| Crystal | Case | Functional | Remark | Change in the electron barrier on polarization switching (pointing away from the electrode minus toward it) [eV] |
|---|---|---|---|---|
| (0001)-oriented wurtzite Al0.67Sc0.33N between short-circuited titanium-terminated TiN(111) electrodes | 8 cation planes thick, ordered alloy with zigzag chains of the rarer cation, rock-salt TiN strained to fit the film, single domain, with Si in place of all the outermost cations at its top interface, at the bottom electrode | TASK on r2SCAN+rVV10 geometries | the same calculation in r2SCAN+rVV10 missed its lab check; the electrode is strained by up to 5.6%; an interface reacted; carriers spilled into the film in r2SCAN+rVV10, so barriers and fields reflect a pinned band edge, not the interface; includes any change in the interface's bonding | -1.32 |